{"compound": "InGaZnO4 in a low-density amorphous state at 5.53 g/cm³", "system": "Zn atom (bonded to 4 O; to 5 O without the defect; 2.60 Å from the defect) at interstitial H (charge +1; as a hydroxyl; nearest metals In at 2.5 Å, Zn at 2.6 Å, In at 2.6 Å, Zn at 2.7 Å and Ga at 2.9 Å)", "method": "HSE06 on r²SCAN geometries", "remark": "such values missed their lab check; a learned potential made the glass; includes a lasting rearrangement of the glass", "⁶⁷Zn NQCC (C_Q) [MHz]": 24.9}